Ca5Au2Tl4 (Pbam) by r²SCAN => magnetic moment 0.00 μB per atom
Mg₂ZrV₂O₆ (Pnma, no. 62) by r²SCAN+U => magnetic moment 0.00 μB per atom
Ni₂Zn₃Ge (Fd-3m, no. 227) by r²SCAN => magnetic moment 0.00 μB per atom
Ag47InS24 (Amm2) by r²SCANh => magnetic moment 0.00 μB per atom